- CrAu8 intermetallic in No. 139, (100)-oriented surface, 8.6 Å film: GGA-PBEsol DOS within ~0.2 eV of EF 0.393 states/eV per atom, spin polarisation near the Fermi level 20.39 %, maximum atom-resolved spin moment 3.637 Bohr magnetons
- Au3CuIn intermetallic in No. 59: HISS DOS within ~0.2 eV of EF 0.266 states/eV per atom
- Fe4Pt intermetallic in No. 87, (110)-oriented surface, 13.8 Å film: HSE06 DOS within ~0.2 eV of EF 0.290 states/eV per atom, spin polarisation near the Fermi level -14.29 %, maximum atom-resolved spin moment 3.382 Bohr magnetons
- Pt2AuSn6 in P-31m, (10-10) surface, 17.3 Å film: OFR2 DOS within ~0.2 eV of EF 0.465 states/eV per atom
- Zr3Pt3ZnAl2 intermetallic in No. 38, (010)-oriented surface, 18.3 Å film: r²SCAN DOS within ~0.2 eV of EF 0.569 states/eV per atom
- gold chromium telluride AuCrTe2 in No. 166, (10-10)-oriented surface, 5.7 Å film: GGA-PBEsol DOS within ~0.2 eV of EF 0.391 states/eV per atom, spin polarisation near the Fermi level 47.86 %, maximum atom-resolved spin moment 3.666 Bohr magnetons
- barium rhodium boride BaRhB in No. 129, (100)-oriented surface, 9.7 Å film: GGA-PBEsol (remark: doubtful) DOS within ~0.2 eV of EF 0.754 states/eV per atom
- Sr2AgGa intermetallic in No. 123: AM05 DOS within ~0.2 eV of EF 0.703 states/eV per atom
- GdAgSi in P-62m: HSE06 DOS within ~0.2 eV of EF 0.107 states/eV per atom, spin polarisation near the Fermi level 7.90 %, maximum atom-resolved spin moment 7.084 Bohr magnetons
- Cu3GeO4 in No. 31, (010)-oriented surface, 10.9 Å film: r²SCAN (remark: doubtful: the average over energy may be far from the value at the Fermi level itself, and can even change the other way) DOS within ~0.2 eV of EF 0.329 states/eV per atom
- calcium lanthanum telluride CaLa2Te3 in No. 164: LDA DOS within ~0.2 eV of EF 0.403 states/eV per atom
- tantalum molybdenum arsenide TaMoAs2 in No. 164, (10-10)-oriented surface, 8.6 Å film: GGA-PBEsol DOS within ~0.2 eV of EF 0.778 states/eV per atom